Computed values

Task: estimate the OFR2 result for Sc2CuAg3Al6 (P-6m2) (remark: doubtful: it includes the strain energy of another functional's geometry).
Answer: ScCu$_{2}$Al$_{3}$–ScAg$_{2}$Al$_{3}$ mixing energy (P6/mmm endmembers as reference) 9.016 meV per atom